DFT results

r2SCAN meta-GGA predicts that NbTa [P4/mmm, No. 123] has a cell volume per atom of 18.0 Å3/atom.
DFT-LDA gives CS2 [Cmce, No. 64] (pressurized to 0.5 GPa) (remark: doubtful: it relaxed to a cell whose proportions differ from the given one's by over 8%) a cell volume per atom of 20.7 Å3/atom.
r2SCAN meta-GGA predicts that Be3Cd3SSe5 [Cm, No. 8] has a cell volume per atom of 22.1 Å3/atom.
MACE-MPA-0 (machine-learned potential) gives CdInLiSe3 [Cm, No. 8] a cell volume per atom of 27.9 Å3/atom.
r2SCAN+rVV10 gives W3Sn [Pm-3n] a cell volume per atom of 16.6 Å3/atom.
DFT (PBEsol) predicts that AlH5K2 [P4/mmm, No. 123] has a cell volume per atom of 15.0 Å3/atom.
EAM (force field) gives Pt3Ag7 [C2/m] (+1.5% biaxial strain in the (001) plane) a cell volume per atom of 16.0 Å3/atom.
TM gives PdSe5 [C2/m, No. 12] (remark: doubtful: it relaxed to a cell whose proportions differ from the given one's by over 8%) a cell volume per atom of 22.4 Å3/atom.
DFT (PBEsol) gives MoNb2O6 [P-31c, No. 163] a cell volume per atom of 11.2 Å3/atom.
DFT (PBEsol) predicts that Al2Pd5Y [I4/mmm, No. 139] (pressurized to 5 GPa) has a cell volume per atom of 15.0 Å3/atom.
r2SCAN meta-GGA gives Mo2NiRh [P4/mmm, No. 123] a cell volume per atom of 13.7 Å3/atom.
HSE06+D3 predicts that C6H7ClO3 [P1, No. 1] has a cell volume per atom of 9.5 Å3/atom.